Calculated properties

Calculations on a short-circuited TiN(111)/Hf0.5Zr0.5O2(001)/TiN(111) capacitor with a polar Pca2_1 film and N-terminated electrodes (8 cation planes thick, ordered alloy, rock-salt TiN strained to fit the film, abrupt single-domain model, polarization counted from cubic fluorite, with 1/2 O added for each outermost cation at its top interface, at the top electrode) with RPBE on r²SCAN+rVV10 geometries (remark: the same calculation in r2SCAN+rVV10 missed its lab check; an electrode reconstructed; includes any change in the interface's bonding) yield a ferroelectric modulation of the electron barrier height (polarisation away from minus towards the electrode) of 0.45 eV.

With RPBE on r²SCAN+rVV10 geometries, we obtain for a shorted capacitor of polar (Pca21) ZrO2 (001) between Zr-ended ZrN(111) electrodes (8 cation planes thick, rock-salt ZrN strained to fit the film, abrupt single-domain model, polarization counted from cubic fluorite) (remark: the same calculation in r2SCAN+rVV10 missed its lab check; the electrode is strained by up to 6.2%; a band edge is near the Fermi level in r2SCAN+rVV10, so carriers may spill into the film; electrons in the film probably pin an interface's barrier; includes any change in the interface's bonding) a ferroelectric modulation of the electron barrier height (polarisation away from minus towards the electrode) of 0.54 eV.

Calculations on a ferroelectric o-phase (Pca21) ZrO2 (001) layer between two grounded Mo (110) contacts (8 cation planes thick, bcc Mo strained to fit the film, abrupt single-domain model, polarization counted from cubic fluorite, with 1 O removed for each outermost cation at its top interface, at the bottom electrode) with TASK on r²SCAN+rVV10 geometries (remark: the same calculation in r2SCAN+rVV10 missed its lab check; includes any change in the interface's bonding) yield a ferroelectric modulation of the electron barrier height (polarisation away from minus towards the electrode) of -0.14 eV.

Calculations on a shorted capacitor of wurtzite Al0.67Sc0.33N (0001) between Mo(110) electrodes (8 cation planes thick, ordered alloy with zigzag chains of the rarer cation, bcc Mo strained to fit the film, single domain, with In in place of all the outermost cations at its top interface, at the top electrode) with RPBE on r²SCAN+rVV10 geometries (remark: the same calculation in r2SCAN+rVV10 missed its lab check; an interface reacted; includes any change in the interface's bonding) yield a ferroelectric modulation of the electron barrier height (polarisation away from minus towards the electrode) of 0.34 eV.

Calculations on a wurtzite Al0.67Sc0.33N(0001) film sandwiched between Ti-terminated TiN(111) electrodes under short-circuit conditions (8 cation planes thick, ordered alloy with zigzag chains of the rarer cation, rock-salt TiN strained to fit the film, abrupt single-domain model, with Al in place of all the outermost cations at its top interface, at the bottom electrode) with RPBE on r²SCAN+rVV10 geometries (remark: the same calculation in r2SCAN+rVV10 missed its lab check; the electrode is strained by up to 5.6%; includes any change in the interface's bonding) yield a ferroelectric modulation of the electron barrier height (polarisation away from minus towards the electrode) of -1.15 eV.

With RPBE on r²SCAN+rVV10 geometries, we obtain for a tetragonal-phase (P4mm) PbTiO3 (001) capacitor with a SrO-ended SrRuO3(001) lower electrode and a Pd(001) upper electrode, shorted (17 cation planes thick, ending in TiO2, cubic perovskite SrRuO3 and fcc Pd strained to fit the film, abrupt single-domain model, at the top electrode) (remark: the same calculation in r2SCAN+rVV10 missed its lab check; sensitive to spin; a band edge is near the Fermi level in r2SCAN+rVV10, so carriers may spill into the film; carriers spilled into the film in r2SCAN+rVV10, so barriers and fields reflect a pinned band edge, not the interface; includes any change in the interface's bonding) a ferroelectric modulation of the electron barrier height (polarisation away from minus towards the electrode) of 0.86 eV.

Calculations on a shorted capacitor of polar (Pca21) ZrO2 (001) between IrAl(110) electrodes (8 cation planes thick, CsCl-type IrAl strained to fit the film, abrupt single-domain model, polarization counted from cubic fluorite) with PBEsol with a finer k-mesh on r²SCAN+rVV10 geometries (remark: the same calculation in r2SCAN+rVV10 missed its lab check; includes any change in the interface's bonding) yield a ferroelectric modulation of the electron barrier height (polarisation away from minus towards the electrode) of -0.31 eV.

With RPBE on r²SCAN+rVV10 geometries, we obtain for a polar orthorhombic Hf0.5Zr0.5O2(111) thin film (space group Pca2_1) with rhodium (111) top and bottom electrodes shorted together (6 cation planes thick, ordered alloy, fcc Rh strained to fit the film, abrupt single-domain model, polarization counted from cubic fluorite, with 1/2 O removed and 1/2 F added for each outermost cation at its top interface, at the top electrode) (remark: the same calculation in r2SCAN+rVV10 missed its lab check; includes any change in the interface's bonding) a ferroelectric modulation of the electron barrier height (polarisation away from minus towards the electrode) of -0.23 eV.

With r²SCAN+rVV10, we obtain for a polar orthorhombic Hf0.5Zr0.5O2(111) thin film (space group Pca2_1) with iridium (111) top and bottom electrodes shorted together (6 cation planes thick, ordered alloy, fcc Ir strained to fit the film, abrupt single-domain model, polarization counted from cubic fluorite, with 1 O added for each outermost cation at its top interface, at the bottom electrode) (remark: this method missed its lab check; includes any change in the interface's bonding) a ferroelectric modulation of the electron barrier height (polarisation away from minus towards the electrode) of -0.13 eV and an effective screening length of the electrodes of -0.018 Å.

Calculations on a ferroelectric o-phase (Pca21) Hf0.5Zr0.5O2 (001) layer between two grounded Mo (110) contacts (monodomain ferroelectric 8 cation layers thick, bcc Mo strained to be commensurate with it, ordered cation sublattice, sharp interfaces, zero of polarization at cubic fluorite) with PBEsol with a finer k-mesh on r²SCAN+rVV10 geometries (remark: the same calculation in r2SCAN+rVV10 missed its lab check; includes any change in the interface's bonding) yield a ferroelectric modulation of the electron barrier height (polarisation away from minus towards the electrode) of 0.07 eV.

With RPBE on r²SCAN+rVV10 geometries, we obtain for a ferroelectric o-phase (Pca21) HfO2 (001) layer between two grounded W (110) contacts (8 cation planes thick, bcc W strained to fit the film, abrupt single-domain model, polarization counted from cubic fluorite, with 1/2 O added and 1/2 H added for each outermost cation at its top interface, at the bottom electrode) (remark: the same calculation in r2SCAN+rVV10 missed its lab check; includes any change in the interface's bonding) a ferroelectric modulation of the electron barrier height (polarisation away from minus towards the electrode) of -0.52 eV.

Calculations on a wurtzite Al0.86B0.14N(0001) film sandwiched between Nb-terminated NbN(111) electrodes under short-circuit conditions (film thickness 8 cation layers, ordered zigzag chains of the minor cation, B1-NbN constrained to the film's in-plane lattice, one domain) with TASK on r²SCAN+rVV10 geometries (remark: the same calculation in r2SCAN+rVV10 missed its lab check; an electrode reconstructed; an interface reacted; includes any change in the interface's bonding) yield a ferroelectric modulation of the electron barrier height (polarisation away from minus towards the electrode) of -0.47 eV.